crystal  symmetry  case  method  remark  result
4H-SiC  P6₃mc, hexagonal  V(Si)-Ti(Si) complex, 4H polytype, charge -3, spin 1/2, on the hexagonal site of Si and the quasi-cubic site of Si, about C1 symmetry, nucleus: Si with 4 C at 1.83 to 1.91 Å, 1.83 Å from the atom with the most spin, the higher in isotropic coupling's size of 2 such  r2SCAN on HSE06 geometries  the isotropic part lacks core polarization  ²⁹Si isotropic hyperfine coupling constant 32.6 MHz; axial spin-dipolar term b of the ²⁹Si A-tensor (A∥ = a_iso + 2b) 0.79 MHz
the reaction TiCpCl* → TiCl* + (Cp)* on Al-terminated Al3Ti(110)  -  -  r2SCAN+rVV10//rev-vdW-DF2  the same calculation in rev-vdW-DF2 missed its lab check; only an estimate, as no saddle converged  activation energy from the adsorbed reactant 1.54 eV
bare TiN(100) surface  -  reaction GaMe3 → C3H8Ga* + H* (by C-H scission, on the surface's metal atoms; GaMe3 = trimethylgallium), 1.16 nm² cell, gas at 10 Pa  transition-state theory on rev-vdW-DF2//r2SCAN+rVV10  this method missed its lab check on sticking probabilities; assumes that the H is carried off  log10(r_net / s⁻¹) per site at 150 °C, competing reactions neglected -8.6; log10(r_net / s⁻¹) per site at 250 °C, competing reactions neglected -7.3; log10(r_net / s⁻¹) per site at 350 °C, competing reactions neglected -6.5; log10(r_net / s⁻¹) per site at 450 °C, competing reactions neglected -5.8
a-InGaZnO₄ model prepared by cooling at 270 K/ps  -  O atom (bonded to 1 In, 1 Ga and 2 Zn; 3.36 Å from the defect) (the lower in shift of 2 such) at an O vacancy (charge 0; the missing O was bonded to 2 In and 1 Zn; nearest metals Zn at 1.7 Å, In at 1.9 Å, In at 2.4 Å, Zn at 2.9 Å and Zn at 3.1 Å)  DFT (r2SCAN)  not checked against measurements; a learned potential made the glass; with the core hole its sign may differ  initial-state chemical shift of the O 1s binding energy from its mean in the defect-free film 0.15 eV; initial-state O 1s core-level shift (CLS) from the same atom's binding energy in the pristine structure 0.23 eV
Si(100)-(2×1) surface with every surface dimer terminated by one H per atom  -  etch step H2O2(g) → H2O (near the surface, with no covalent bond to it) + O (on its neighbour Si and the site's own Si), with the surface's Si-Si (the named bond) parted (the first reaction of H2O2 near the Si-Si back bond of (*Si)SiF3; once the site has reacted with 2 HF), 1.18 nm² cell  r2SCAN+rVV10  not checked against measurements  pre-reaction adsorption energy, negative for a bound state -0.36 eV; reaction energy from the separated reactants to the product -5.72 eV
CoCp(CO)2 adsorbed on amorphous Al2O3 with 7.2 OH per nm²  -  coverage 0.90 per nm², intact  ωB97M-V//r2SCAN+rVV10  not checked against measurements; one small patch, and a learned potential made the glass; the surface is metastable, as it has a lower form  adsorbate binding energy E_b (more negative = stronger binding) -0.90 eV
W(110) (clean surface)  -  surface W atom (bonded to 10 W, and to S of the adsorbate; level with the adsorbate-free surface's top heavy atom; one of 2 alike) beside reacted HexSH (split into C6H13S (on W) and H (on W)), coverage 0.88 per nm²  PBEsol ΔSCF on r2SCAN+rVV10 geometries  its lab check passed, but had no case like this; other products may be lower  BE(W 4f7/2) relative to the Fermi edge with single-line experimental calibration 31.18 eV; W 4f7/2 chemical shift referenced to the substrate's own W 4f7/2 line -0.21 eV
Ru on Mo(110)-supported pseudomorphic bilayer W (one adatom)  -  -  r2SCAN+rVV10  the added element's arrangement is assumed  d_min(adatom–W) at the lowest-energy adsorption site 2.40 Å; elevation above the unadsorbed surface's outermost atom at the energetically lowest site 1.81 Å; q_Bader at the most stable adsorption site -0.63 e; absolute Hirshfeld spin moment of the adatom at its most stable site 0.00 μB
bare Ru(0001) slab  -  pyridine adsorbed, 1.01 nm² cell  optB88-vdW//r2SCAN+rVV10  not checked against measurements  adsorption energy for molecular (undissociated) adsorption, negative if favorable -2.14 eV
P21/c monoclinic phase of ZrO₂ with La dopants on 6.25% of cation sites and Ta co-dopants on 6.25%  -  stress-free, one quasi-random Zr28La2Ta2O64 cell  r2SCAN+rVV10  not checked against measurements  calculated E_gap (counting any defect levels) 4.02 eV
amorphous In-Ga-Zn oxide (In:Ga:Zn = 2:1:1)  -  Ga atom (bonded to 4 O; 2.75 Å from the defect) at interstitial H (charge -1; as a hydroxyl; nearest metals Zn at 2.5 Å, Ga at 2.8 Å, In at 2.8 Å, In at 3.0 Å and In at 3.0 Å)  LAK on r2SCAN geometries  such values missed their lab check; a learned potential made the glass; it may ionize in a larger cell; metals trap two of the electrons, and in HSE06 such forms are almost never as stable as charge +1  gallium-71 quadrupolar coupling C_Q -18.6 MHz
β-ZrF4(100)  -  ligand transfer F* + GeCl4 → Cl* + GeFCl3, which hands Cl to a top Zr atom (originally bonded to 6 F), 1.54 nm² cell  rev-vdW-DF2//r2SCAN+rVV10  r2SCAN+rVV10 missed its lab check on barriers  activation energy E_a, referenced to the adsorbed state 0.68 eV; relative energy of the transition state, with the separated reactants as zero 0.30 eV; transition-state energy relative to the adsorbed products 0.30 eV; E_a,overall (largest rise from any state to a later one, incl. desorption) 0.77 eV
bare RuAl(110) surface  -  surface Ru atom (bonded to 6 Al and 4 Ru, and to Cl of the adsorbate; level with the adsorbate-free surface's top heavy atom; one of 3 alike) beside reacted WCl6 (split into Cl4W (on Al and Ru) and 2 × Cl (on Al and Ru)), coverage 1.00 per nm²  RPBE ΔSCF on r2SCAN+rVV10 geometries  its lab check passed, but had no case like this; other products may be lower  Ru 3d5/2 chemical shift referenced to the substrate's own Ru 3d5/2 line 0.00 eV
CH₄ on chlorinated m-HfO₂(1̄11) with 2.3 on-top and 6.9 bridge-bonded Cl per nm²  -  coverage 0.76 per nm², intact  r2SCAN+rVV10  not checked against measurements  adsorbate binding energy E_b (more negative = stronger binding) -0.15 eV
dried a-SiO₂ slab with a free OH coverage of 1.4 nm⁻² and strained Si exposed at the surface  -  Br atom (in Br3Hf; bonded to Hf, and to Si of the surface) of reacted HfBr4 (split into Br3Hf (on O and Si) and Br (on Si)), coverage 0.69 per nm²  r2SCAN+rVV10  one small patch, and a learned potential made the glass; the surface is metastable, as it has a lower form; other products may be lower  bonded Br–Hf distance 3.07 Å; Br–Si(surf) bond length 2.25 Å; vertical offset Δz from the highest non-H atom of the pre-adsorption surface 0.6 Å
amorphous In-Ga-Zn-O (In:Ga:Zn = 5:1:3)  -  O atom (bonded to 3 In; 3.97 Å from the defect) at interstitial H (charge +1; as a hydroxyl; nearest metals Zn at 2.4 Å, In at 2.6 Å, Ga at 2.6 Å, In at 2.8 Å and In at 3.1 Å)  DFT (r2SCAN)  such values missed their lab check; a learned potential made the glass  ¹⁷O quadrupolar coupling constant C_Q 4.88 MHz; quadrupolar asymmetry parameter η_Q 0.35
CoSi2  Fm-3m  fluorite-type structure, in shear on (111) along [-1-12], other stresses relaxed  DFT (r2SCAN)  not checked against measurements; in r2SCAN an instability sets in before the peak; the crystal gives way abruptly  engineering shear strain at peak shear stress 42 %
SiO2 on Si0.75Ge0.25(001) strained to Si  -  Si dangling bond (backed by two Si and one Ge, a model of the Pb1 centre) near the interface, 1.0 Å into the Si0.75Ge0.25 from interface 1, total charge 0, reaction: Si• + HCl → Si-Cl + H  hybrid DFT (HSE06)  one path at one site in one model; not checked against measurements  energy of the reaction-path starting point relative to the neutral dangling bond and HCl at infinite separation 0.23 eV; relative energy of the final state (zero: separated neutral dangling bond and HCl gas molecule) 1.52 eV; total-energy change from separated reactants to separated products 1.50 eV
AlN in the flat-layer P6_3/mmc-type hexagonal structure (planarity imposed), 25% of cation sites occupied by Sc  -  clamped to the wurtzite phase's (0001) plane at +1% biaxial strain, one quasi-random Al36Sc12N48 cell  r2SCAN+rVV10  -  effective number of nearest neighbors of Al 3.8; average length of bonds to Al 1.876 Å; effective number of nearest neighbors of Sc 4.5; average length of bonds to Sc 2.052 Å; effective number of nearest neighbors of N 3.8; average length of bonds to N 1.911 Å
wurtzite AlN with Y on 16.7% of the cation sites  -  (0001) film at 0% biaxial strain, one quasi-random Al40Y8N48 cell, uniform polarization reversal through the layered hexagonal structure  DFT (r2SCAN)  -  half the switched polarization along c 120.1 μC cm⁻²
yttrium-doped wurtzite Al₀.₇₅Sc₀.₂₅N (16.7% of cation sites)  -  (0001) film at +2% biaxial strain, one quasi-random Al28Sc12Y8N48 cell  DFT (PBEsol)  not checked against measurements  lattice parameter a 3.425 Å; c 4.870 Å
third intermediate in the aqueous cleavage of the Si-N bond of Si(NH2)2F-NHSiH3 (a cluster model of silicon nitride) by HF  -  3 further explicit waters, etchant at 1 mol/L, associative path; at this point: adduct  B3LYP-D4/C-PCM  -  silicon–nitrogen separation along the bond to the leaving group 1.781 Å; length of the new Si-O bond 1.759 Å; bond angle between the newly attached and departing groups 91 °
gaseous Ge(SiH3)4  -  name: tetrakis(silyl)germane  ωB97X-D3(BJ)  -  zero point energy (ZPE) 2.765 eV
layered hexagonal polymorph of Al₀.₇₅Sc₀.₂₅N (kept unbuckled) containing 2.08% magnesium in its cation sublattice and 2.08% oxygen in its anion sublattice  -  stress-free, one quasi-random Al35Sc12MgN47O cell  HSE06 on r2SCAN+rVV10 geometries  not checked against measurements  valence-band-edge shift from the wurtzite phase, referenced to the anions 1.24 eV; CBO with respect to the wurtzite phase (anion-aligned, positive if higher than in wurtzite) -0.40 eV
YNiAl  P6̄2m, hexagonal  r2SCAN structure  r2SCAN + Boltzmann transport with a constant mean free path  not checked against measurements  transverse ordinary magnetoresistance Δρ/ρ_0 (three-axis mean, B × mean free path = 100 T·nm) 2.2 %; transverse ordinary magnetoresistance Δρ/ρ_0 (three-axis mean, B × mean free path = 1000 T·nm) 56 %; longitudinal orbital magnetoresistance Δρ/ρ at Bℓ = 100 T nm, averaged over three axes 1.2 %; longitudinal orbital magnetoresistance Δρ/ρ at Bℓ = 1000 T nm, averaged over three axes 26 %
rhombohedral-stacked MoS₂ bilayer in the AbA BcB configuration  -  at -2% biaxial strain, sites lettered from the bottom, anions in capitals  r2SCAN+rVV10  not checked against measurements  absolute Γ-point VBM position (referenced to the vacuum above) -5.892 eV; contribution of layer 1 from the bottom to the valence band maximum 47 %; contribution of layer 2 from the bottom to the valence band maximum 53 %; E_C − E_vac,top at 0.53 of the Γ→K path -4.305 eV; layer 1 contribution to the CBM (layers counted from the bottom) 58 %; layer 2 contribution to the CBM (layers counted from the bottom) 42 %
single Ru adatom at a densely packed step edge of Cu(100)  -  -  DFT (PBEsol)  the same calculation in r2SCAN+rVV10 missed its lab check on barriers; the adatom is metastable, as it's lower once it enters or rearranges the surface  hopping activation energy on the upper side of the step, on the terrace 0.931 eV; hopping activation energy along the base of the step 0.480 eV; energy barrier for an adatom at the upper step edge to hop down to the lower terrace 1.572 eV; Ehrlich–Schwoebel barrier for hopping (step-descent saddle energy minus terrace saddle energy) 0.688 eV; E_a for step descent by exchange (initial state at the upper step edge) 0.385 eV; Ehrlich-Schwoebel (ES) barrier, exchange mechanism, as descent saddle minus terrace saddle -0.499 eV
rearranged form of amorphous Si3N4 with NH2 and NH  -  one impact of a neutral 5 eV H atom, incident along the normal, on a line that passes 1.12 Å from N 4.2 Å below the top and 0.41 Å from Si 5.2 Å below the top, slab at 0 K  r2SCAN molecular dynamics  the total energy wasn't well conserved; the error in the total energy is over a tenth of the energy lost; one trajectory, not a mean; a learned potential made the glass  kinetic energy of the remaining atoms at the end of the simulation (118 fs) 0.39 eV; potential energy change at the end of the simulation (118 fs) 0.30 eV; energy transferred to the surrounding solid, modelled by damping, over the full 118 fs trajectory 0.13 eV
coincidence interface of Ru(0001) with β-Si3N4(0001)  -  matched at 25:3 surface cells, rotated by 30°, Si3N4 strained by 2.6% and 2.6%  DFT (r2SCAN)  an idealized interface  nearest-neighbour Ru–N distance across the interface 2.09 Å; nearest-neighbour Ru–Si distance across the interface 2.30 Å
dimerized Si₀.₅Ge₀.₅(100) (2×1) precovered with one H per dimer atom and loaded with an additional 2.4 HCl per nm²  -  recoil ejection of GeH2 from the surface, kick along the outward normal to the group GeH2 as a whole, which has 2 Ge-Ge bonds to the surface and whose Ge lies 3.11 Å below the highest atom, 1.22 nm² cell at 0 K, one trajectory after a recoil of 5.174 eV  r2SCAN molecular dynamics  -  GeH₂ height at 16.19 fs relative to its initial position 0.57 Å; GeH₂ height at 31.59 fs relative to its initial position 1.03 Å; GeH₂ height at 53.59 fs relative to its initial position 1.52 Å; GeH₂ height at 91.53 fs relative to its initial position 2.01 Å; GeH₂ height at 146.98 fs relative to its initial position 2.51 Å; GeH₂ height at 196.54 fs relative to its initial position 3.01 Å
antiparallel bilayer of MoSi2N4 in AbBcBbA CbBaBbC stacking  -  sites lettered from the bottom, anions in capitals  HSE06 on r2SCAN+rVV10 geometries  not checked against measurements  calculated E_gap 2.35 eV
RuH₂(a) → RuH(a) + H(a) on the (110) face of CsCl-prototype RuSi terminated by both Ru and Si  -  -  rev-vdW-DF2  -  r(Ru···H) of the scissile bond in the transition structure 2.45 Å; ν_imag of the transition state (magnitude, slab frozen) 146 cm-1; net Bader charge of the adsorbate at the transition state -0.91 e; ZPE(TS) − ZPE(reactant state) -0.05 eV